Simulation summary

[DFT-r2SCAN] orthorhombic ordered Ga₀.₅Al₀.₅N (space group #26), -2% [010] uniaxial strain: conduction-band effective mass = 0.26 mₑ